Simulation summary

Within r²SCAN, a Ga atom (bonded to 4 O; 3.79 Å from the defect) at an O vacancy holding one H (charge -1; as H on metal; the missing O was bonded to 2 In and 1 Zn; nearest metals Zn at 1.4 Å, Ga at 1.5 Å, In at 2.4 Å, Zn at 2.9 Å and Zn at 3.5 Å) in amorphous InGaZnO4 cooled from the melt at 3 K/ps (remark: not checked against measurements; a learned potential made the glass; metals trap two of the electrons, and in HSE06 such forms are almost never as stable as charge +1; without the cell's charged background, about 0.2 eV higher per unit of positive charge; with the core hole its sign may differ) is found to have an initial-state Ga 1s binding-energy shift (relative to its element's mean in the defect-free film) of -0.12 eV and an initial-state Ga 1s binding-energy shift (relative to the same atom without the defect) of -0.28 eV.